{"formula": "LaIrSb", "sg": "I41md, no. 109", "xc": "r²SCAN+rVV10", "principal EFG component Vzz at the Ir site [×10²¹ V/m²]": 35.6, "electric field gradient asymmetry η at the iridium nucleus": 0.35}
{"formula": "ordered CaGa0.5Al3.5", "sg": "P4mm, no. 99", "xc": "r²SCAN", "mean Bader charge on aluminum atoms [e]": 0.02}
{"formula": "Y2Ir2Al", "sg": "C2/c, no. 15", "case": "193Ir Mössbauer resonance", "xc": "r²SCAN", "quadrupole splitting ΔEQ of Ir [mm/s]": -6.12, "principal EFG component Vzz at the Ir site [×10²¹ V/m²]": -36.6, "electric field gradient asymmetry η at the iridium nucleus": 0.73}
{"formula": "TlMnRuO6", "sg": "P312", "xc": "r²SCAN with spin–orbit coupling", "m_orb(Mn) for M ∥ [0 0.12 1] [μ_B]": -0.018, "m_orb(Ru) for M ∥ [0 0.12 1] [μ_B]": -0.018, "m_orb(Mn) for M ∥ [0 1 −0.13] [μ_B]": -0.017, "m_orb(Ru) for M ∥ [0 1 −0.13] [μ_B]": -0.012, "m_orb(O) for M ∥ [0 1 −0.13] [μ_B]": 0.003}